Computed values

DFT (LDA) predicts that Pb₂SnTiO₆ (space group P2₁/c) has a directional harmonic mean hole mass ⟨1/mh*⟩⁻¹ of 0.692 m_0.
DFT-PBEsol predicts that SiO₂ (space group Pna2₁) (ε_[001] = +3.6%, uniaxial) (remark: doubtful) has a directional harmonic mean hole mass ⟨1/mh*⟩⁻¹ of 2.566 m_0.
DFT-PBEsol predicts that Ca₂TiSnO₆ (space group P4/mmm) (remark: doubtful) has a directional harmonic mean hole mass ⟨1/mh*⟩⁻¹ of 1.146 m_0.
GFN1-xTB (tight binding) predicts that PbSi₉ (space group I4̄) (shear strain of +1.8% between the [110] and [001] directions) (remark: doubtful: the gap is so narrow that the bands may be inverted) has a directional harmonic mean hole mass ⟨1/mh*⟩⁻¹ of 0.297 m_0.